Simulation summary

When the neutral Cr_Zr defect (site 1 of 4) in Zr7CrN8 in #166 (48-atom cell) is calculated with GGA-PBEsol, the density of states within about 0.4 eV of the Fermi energy is 0.328 states/eV per atom, the spin polarization near the Fermi level is -8.45 %, the net magnetic moment of the simulation cell (spin only) is 8.114 μ_B and the maximum spin magnetic moment on a single atom is 2.073 μ_B.

We ran GGA-PBEsol on a neutral Rh vacancy (5-fold site) in Ca2Rh3AlSi4 in P-4m2 (30-atom cell) and found that its density of states within about 0.4 eV of the Fermi energy is 0.469 states/eV per atom.

We ran LAK on the neutral V_In defect in In2GaTe3 in #164 (24-atom cell) and found that its density of states within about 0.4 eV of the Fermi energy is 0.369 states/eV per atom.

We ran GAM on Bi substituting for Sn in Ti5Sn3 in P63/mcm (1 in 12) and found that its density of states within about 0.4 eV of the Fermi energy is 0.968 states/eV per atom.

When Ru2B3 in #194 is calculated with SCAN+rVV10, the density of states within about 0.4 eV of the Fermi energy is 0.192 states/eV per atom.

When V substituting for Nb in Nb3Ru in Pm-3n (1 in 24) is calculated with HISS, the density of states within about 0.4 eV of the Fermi energy is 0.493 states/eV per atom.

We ran rVV10 on the As_S defect in V2CS2 in #166 (1 in 14) and found that its density of states within about 0.4 eV of the Fermi energy is 0.412 states/eV per atom.

We ran BEEF-vdW on Nb substituting for Sc in Sc2ZnAl3 in R-3m (1 in 8) and found that its density of states within about 0.4 eV of the Fermi energy is 0.657 states/eV per atom.

When a neutral In vacancy in Y3InO in P63/mmc (30-atom cell) is calculated with r²SCAN, the density of states within about 0.4 eV of the Fermi energy is 0.945 states/eV per atom.

We ran GGA-PBEsol on the Sn_Al defect in WFe2Al in #123 (1 in 8) and found that its density of states within about 0.4 eV of the Fermi energy is 0.878 states/eV per atom, its spin polarization near the Fermi level is 42.20 %, its net magnetic moment of the simulation cell (spin only) is 8.439 μ_B and its maximum spin magnetic moment on a single atom is 0.706 μ_B.

We ran SOGGA on Au substituting for Cu in La3Cu4Al4 in I-42m (1 in 12) and found that its density of states within about 0.4 eV of the Fermi energy is 0.580 states/eV per atom.

We ran TM on the neutral V_Te defect (site 2 of 2) in Ag5BiTe6 in #12 (36-atom cell) (remark: doubtful: the cells may differ in a second way, such as a distortion that only some of them made, so their differences needn't come from the stated change) and found that its density of states within about 0.4 eV of the Fermi energy is 0.488 states/eV per atom.

When Y4C5 in Pbam is calculated with OFR2, the density of states within about 0.4 eV of the Fermi energy is 0.364 states/eV per atom.

We ran HSE on the neutral V_C defect (next to 1 Ta, 2 W and 3 Zr) in Zr2TaWC4 in #10 (32-atom cell) and found that its density of states within about 0.4 eV of the Fermi energy is 0.207 states/eV per atom.

We ran r²SCAN on the B_C defect (site 1 of 2) in Ti4C3As in #194 (5.56% B) and found that its density of states within about 0.4 eV of the Fermi energy is 0.336 states/eV per atom.

When MgLaRhSi2 in #119 is calculated with optB86b-vdW, the density of states within about 0.4 eV of the Fermi energy is 0.499 states/eV per atom.

We ran GGA-PBEsol on the Co_Ga defect in L12 Fe3Ga in #221 (1 in 8) and found that its density of states within about 0.4 eV of the Fermi energy is 0.858 states/eV per atom, its spin polarization near the Fermi level is -13.25 %, its net magnetic moment of the simulation cell (spin only) is 56.29 μ_B and its maximum spin magnetic moment on a single atom is 2.347 μ_B.

When TiCo6Al5 in #65 is calculated with r2SCAN+rVV10, the density of states within about 0.4 eV of the Fermi energy is 0.604 states/eV per atom.

We ran r²SCAN on the neutral Vac_W defect in VW in #221 (32-atom cell) and found that its density of states within about 0.4 eV of the Fermi energy is 0.892 states/eV per atom.

When the neutral V_Co defect in CeCo2P2 in #139 (25-atom cell) is calculated with r²SCAN (remark: doubtful), the density of states within about 0.4 eV of the Fermi energy is 0.788 states/eV per atom, the spin polarization near the Fermi level is -36.38 %, the net magnetic moment of the simulation cell (spin only) is 5.322 μ_B and the maximum spin magnetic moment on a single atom is 1.000 μ_B.

We ran rev-vdW-DF2 on the Cu_Ag defect (next to 2 Ag, 4 Al and 6 Zn) in Ag3Zn4Al2 in #12 (1 in 12) and found that its density of states within about 0.4 eV of the Fermi energy is 0.283 states/eV per atom.

We ran GGA-PBEsol on HfZrPt2 in #99 and found that its density of states within about 0.4 eV of the Fermi energy is 0.868 states/eV per atom, its G_Hill is 54.87 GPa, its Young's modulus (Voigt–Reuss–Hill average) is 143.6 GPa, its elastic tensor component C11 is 159.0 GPa, its elastic tensor component C12 is 86.45 GPa and its elastic tensor component C13 is 107.9 GPa.

We ran AM05 on AgLiMnAsTe4 in #82 and found that its density of states within about 0.4 eV of the Fermi energy is 0.294 states/eV per atom, its spin polarization near the Fermi level is 47.64 % and its maximum spin magnetic moment on a single atom is 4.050 μ_B.

We ran SOGGA on the neutral Ni_Ga defect in Fe6NiGaN2 in #225 (40-atom cell) and found that its density of states within about 0.4 eV of the Fermi energy is 1.099 states/eV per atom.